First-principles data

CCSD(T)//ωB97X-D3(BJ) predicts that the gas-phase ion-pair formation e⁻ + WO2(NMe2) → WO2⁻ + NMe2⁺ (rearranged) + e⁻ (remark: not checked against measurements; spin-contaminated) has a 0 K thermochemical limit for the reaction of 7.96 eV.